Compound	Space group	Case	Method	Remark	Result
Sr₂CoWS₆	Fm3̄m, no. 225	at 2 GPa	LDA	doubtful	average DOS within approximately ±0.2 eV of the Fermi level 0.621 states/eV per atom; spin polarization P close to the Fermi level -23.83 %
BaHg₂As₂	I4/mmm, no. 139	uniaxial strain ε = -1.2% along [110]	WC	-	average DOS within approximately ±0.2 eV of the Fermi level 0.201 states/eV per atom; strain energy per atom 0.618 meV per atom; uniaxial tensile stress (negative in compression) -0.645 GPa
Y2RuAlO6	Fm-3m	at 20 GPa	PBE+U	-	average DOS within approximately ±0.2 eV of the Fermi level 0.343 states/eV per atom
Ta₃Ru₂Al₃	Pmm2, no. 25	-	revTPSS	-	average DOS within approximately ±0.2 eV of the Fermi level 0.546 states/eV per atom